Computed values

At the GGA-PBEsol level, Mn6Se4TeS (Cm) shows a volume of 24.6 Å³/atom.

According to HSE, CuIn3Sb2Te2 (P-4m2) has a formation energy of -0.32 eV/atom.

According to LDA (VWN), W6MoRh (Cmmm) has a density of states within about 0.2 eV of the Fermi level of 0.916 states/eV per atom.

According to HSE, Li2CrOF5 (Cm) has a magnetic moment of 0.11 μB/atom.

At the r²SCAN level, Sc3Ir2Sn3 (P-62m) shows a lattice constant a of 7.507 Å, a lattice constant c of 3.243 Å, a density of 9.186 g/cm³ and a mean distance to the nearest neighbour of 2.822 Å.

According to r²SCAN, ordered HgSe0.5S0.5 (C2/m) (at the lattice parameters of Pb2SeS) has a mean distance to the nearest neighbour of 2.524 Å and a mean distance from the Hg site to its 6 nearest neighbours of 3.112 Å.

Experiment gives WSi2 (P6222) a = 4.614, c = 6.414 Å (CrSi2 type, hexagonal, 300 K) and a density of 10.12 g/cm³ (CrSi2 type (C40), X-ray density). According to r²SCAN, hexagonal tungsten silicide has a lattice constant a of 4.580 Å, a lattice constant c of 6.609 Å, a density of 9.960 g/cm³, a mean distance to the nearest neighbour of 2.563 Å, a shortest distance from Si to its first shell of neighbours of 2.557 Å and a longest distance from Si to its first shell of neighbours of 2.669 Å.

At the GGA-PBEsol level, Hf2TiRu3Fe3Sn3 (Imm2) shows a formation energy of -0.44 eV/atom.

According to AM05, TiAg2 (Cmcm) (remark: not the ground state; doubtful: it includes the strain energy of another functional's geometry) has an energy relative to the P4/nmm structure of 52.23 meV/atom.

At the r²SCAN level, Ba4Hf3O10 (I4/mmm) (P = 2 GPa) shows a lowest optical phonon at the zone centre (negative if imaginary) of 52.26 cm⁻¹, a mean electronic relative permittivity of 4.218, a long-wavelength refractive index (mean over directions) of 2.054 and a birefringence (extraordinary less ordinary index) of 0.010.

At the GGA-PBEsol level, Rb3BAs2 (C2/c) (P = 4.5 GPa) (remark: without LO-TO splitting) shows a highest zone-center phonon of 1034 cm-1.

According to PET-OMat-S (machine-learned potential), Pb4CdTe5 (I4/m) has a lowest optical phonon at the zone centre (negative if imaginary) of -44.98 cm⁻¹.